Calculated properties

Task: estimate the r²SCAN+rVV10 result for one Fe atom on free-standing graphene with a 21.8° tilt boundary of pentagons and heptagons (where it lands, in a periodic sheet of 96 atoms).
Answer: adatom-side work function 3.85 eV

Q: What does rev-vdW-DF2//r²SCAN+rVV10 give for initially bare Cu(111), after adsorbing 1.5 S per nm² (0.66 nm² cell) (remark: r2SCAN+rVV10 missed its lab check on level shifts)?
A: The electronic work function is 5.31 eV and the work function change upon surface modification is 0.25 eV.

Task: estimate the RPBE on rescaled r²SCAN geometries result for a free-standing 0.81 nm diameter [110] nanowire of NiSi2 (Fm-3m) (15 atoms per repeat, as Ni5Si10) (remark: this method missed its lab check on elements' work functions; run without spin, though it may be magnetic).
Answer: workfunction ϕ 4.50 eV

Q: What does rev-vdW-DF2//r²SCAN+rVV10 give for initially bare Ru(0001), after adsorbing 4.0 F per nm² (0.76 nm² cell) (remark: r2SCAN+rVV10 missed its lab check on level shifts)?
A: The electronic work function is 5.75 eV and the work function change upon surface modification is 0.52 eV.